- WLiAgO4 (space group C2, #5), C2 atomic arrangement: PET-OMAD-S (machine-learned potential) atomic volume 13.9 Å3/atom
- P3Cl14Br (space group I4/m), -2% uniaxial strain along [110]: PBEsol strain energy Es 0.230 meV/atom, tension-positive uniaxial stress -0.102 GPa
- CoRh3Cu4Al8 (space group Imm2), +0.75% biaxial strain in the (001) plane: r2SCAN atomic volume 13.1 Å3/atom
- Sn3Ge5Si6 (space group Cm): PET-MAD-S 1.6 (machine-learned potential) atomic volume 23.8 Å3/atom
- AgH2OCl (space group Pmma, #51), (001)-plane biaxial strain: -2%: r2SCAN average electron effective mass 0.38 mₑ
- WHg3N4 (space group I-42m, #121), +2% strain along [001], no Poisson relaxation: PBEsol calculated E_gap 0.00 eV
- Ba2BiAsO6 (space group Fm-3m): PBEsol enthalpy of formation -2.08 eV per atom
- Sr4TeSe3 (space group I4/mmm): r2SCAN average electron effective mass 0.38 mₑ
- RuNaO3 (space group P21/c, #14): HSE06 calculated smallest valence-to-conduction band gap at the same k-point 0.459 eV
- Cu2NiCo3 (space group P4mm, #99), (001)-plane biaxial strain: +1%: EAM (force field) strain energy Es 1.019 meV/atom, mean biaxial stress (tension positive) 1.419 GPa
- Sc4IrCo3 (space group P4/mmm): PBEsol (remark: doubtful: the average over energy may be far from the value at the Fermi level itself, and can even change the other way) density of states N(E) averaged over approximately EF ± 0.2 eV 0.433 states/eV per atom
- CeLi3Sb2 (space group P-3m1, #164), [11-20]–[1-100] shear strain: +1.2%: B1WC maximum atom-resolved spin moment 0.986 Bohr magnetons
- anticotunnite lithium oxide: r²SCAN-L (remark: doubtful) harmonic mean of the directional hole effective masses 1.609 mₑ
- InBiCa2S5 (space group Cmc21, #36), at 6 gigapascals: r2SCAN atomic volume 21.5 Å3/atom
- Rb3SbF6 (space group R3, #146), (0001)-plane biaxial strain: +2%: DSH calculated smallest valence-to-conduction band gap at the same k-point 8.438 eV
- NbSiSe (space group P4/nmm, #129): HSE06 (remark: doubtful: it includes the strain energy of another functional's geometry) enthalpy of formation -0.77 eV per atom